Simulation summary

| Formula | Space group | System | Functional | Result |
|---|---|---|---|---|
| triclinic Cu11YZn | P-1 | neutral Cu vacancy defect (next to 8 Cu and 2 Zn), periodic cell with 26 atoms | DFT (LDA) | density of electronic states g(E) within roughly 0.4 eV on either side of the Fermi level 0.377 states/eV per atom |
| Co4Pt5Ni | P4/mmm | - | SOGGA11 | density of electronic states g(E) within roughly 0.4 eV on either side of the Fermi level 1.323 states/eV per atom; spin polarisation of the electronic states near the Fermi level -52.99 %; maximum atom-resolved spin moment 1.922 Bohr magnetons |
| tetragonal IrO6Sc2 | P42/mnm | - | DFT-PBEsol | density of electronic states g(E) within roughly 0.4 eV on either side of the Fermi level 0.613 states/eV per atom |
| hexagonal Hg3Sr | P63/mmc | Ba atom occupying a Sr lattice site, doped with 25% barium | rSCAN | density of electronic states g(E) within roughly 0.4 eV on either side of the Fermi level 0.511 states/eV per atom |
| orthorhombic Ge2Hf2PdZn | Pmc21 | Al atom occupying a Zn lattice site, sublattice concentration 1/4 | r2SCAN+SOC | density of electronic states g(E) within roughly 0.4 eV on either side of the Fermi level 0.484 states/eV per atom |
| monoclinic CoSi2Ta2 | C2/m | Pt atom occupying a Co lattice site, sublattice concentration 1/6 | DFT-PBEsol | density of electronic states g(E) within roughly 0.4 eV on either side of the Fermi level 0.483 states/eV per atom |
| orthorhombic Al3Hf2NiPt2Ti | Amm2 | - | BLYP | density of electronic states g(E) within roughly 0.4 eV on either side of the Fermi level 0.538 states/eV per atom |
| tetragonal TeTi2 | I4/mmm | Pb atom occupying a Ti lattice site, sublattice concentration 1/18 | DFT (r2SCAN) | density of electronic states g(E) within roughly 0.4 eV on either side of the Fermi level 0.872 states/eV per atom |
| tetragonal Ge4TaZr5 | P4/m | - | hybrid DFT (HSE06) | density of electronic states g(E) within roughly 0.4 eV on either side of the Fermi level 0.507 states/eV per atom |
| tetragonal Nb5Se4 | I4/m | Au atom occupying a Nb lattice site (12-fold site), sublattice concentration 1/15 | DFT-PBEsol | density of electronic states g(E) within roughly 0.4 eV on either side of the Fermi level 0.542 states/eV per atom |
| A15 PdV3 | Pm-3n | Au atom occupying a Pd lattice site, sublattice concentration 1/8 | DFT (r2SCAN) | density of electronic states g(E) within roughly 0.4 eV on either side of the Fermi level 1.276 states/eV per atom |
| trigonal C2Mo3N2Ti | P3m1 | neutral Ti-on-Mo antisite defect (site 1 of 3), periodic cell with 32 atoms | DFT-PBEsol | density of electronic states g(E) within roughly 0.4 eV on either side of the Fermi level 0.461 states/eV per atom; spin polarisation of the electronic states near the Fermi level -0.87 %; net spin magnetization integrated over the cell 1.625 Bohr magnetons; maximum atom-resolved spin moment 0.221 Bohr magnetons |
| rhombohedral CPdTa2 | R-3m | neutral N at an interstitial site, periodic cell with 28 atoms | HISS | density of electronic states g(E) within roughly 0.4 eV on either side of the Fermi level 0.390 states/eV per atom |
| triclinic Ag2Au10La | P-1 | neutral H at an interstitial site, periodic cell with 26 atoms | DFT-PBEsol | density of electronic states g(E) within roughly 0.4 eV on either side of the Fermi level 0.302 states/eV per atom |
| tetragonal AlCCo2Ru | P4/mmm | Ge atom occupying a C lattice site, doped with 25% germanium | hybrid DFT (HSE06) | density of electronic states g(E) within roughly 0.4 eV on either side of the Fermi level 0.259 states/eV per atom; spin polarisation of the electronic states near the Fermi level 14.59 %; net spin magnetization integrated over the cell 9.092 Bohr magnetons; maximum atom-resolved spin moment 1.593 Bohr magnetons |
| tetragonal Co3Pt5 | P4/mmm | - | r2SCAN+rVV10 | density of electronic states g(E) within roughly 0.4 eV on either side of the Fermi level 0.777 states/eV per atom; spin polarisation of the electronic states near the Fermi level -53.63 %; maximum atom-resolved spin moment 2.242 Bohr magnetons |
| hexagonal Hf6MnSn2 | P-62m | neutral Sn vacancy defect, periodic cell with 27 atoms | DFT-PBEsol | density of electronic states g(E) within roughly 0.4 eV on either side of the Fermi level 0.971 states/eV per atom |
| monoclinic Na2NiO4Pd | P2/m | Cu atom occupying a Pd lattice site, doped with 25% copper | TASK | density of electronic states g(E) within roughly 0.4 eV on either side of the Fermi level 0.289 states/eV per atom; spin polarisation of the electronic states near the Fermi level -5.46 %; net spin magnetization integrated over the cell 9.002 Bohr magnetons; maximum atom-resolved spin moment 1.510 Bohr magnetons |
| Ti2N | P-3m1 | neutral Ti interstitial, 27-atom cell | r2SCAN+rVV10 | density of electronic states g(E) within roughly 0.4 eV on either side of the Fermi level 0.703 states/eV per atom |
| tetragonal CoNb2Rh | P4/mmm | - | vdW-DF3-opt1 | density of electronic states g(E) within roughly 0.4 eV on either side of the Fermi level 1.022 states/eV per atom |
| cubic CMg2Rh6 | Fm-3m | Ge atom occupying a C lattice site, sublattice concentration 1/4 | DFT (r2SCAN) | density of electronic states g(E) within roughly 0.4 eV on either side of the Fermi level 0.803 states/eV per atom |
| B11 AgTi | - | - | WC | density of electronic states g(E) within roughly 0.4 eV on either side of the Fermi level 0.594 states/eV per atom |
| hexagonal N2PbTi4Zn | P-6m2 | O atom occupying a N lattice site, doped with 25% oxygen | hybrid DFT (HSE06) | density of electronic states g(E) within roughly 0.4 eV on either side of the Fermi level 0.470 states/eV per atom |
| TaPd7 | C2/m | neutral Pd vacancy (next to 12 Pd), 32-atom cell | hybrid DFT (HSE06) | density of electronic states g(E) within roughly 0.4 eV on either side of the Fermi level 0.316 states/eV per atom |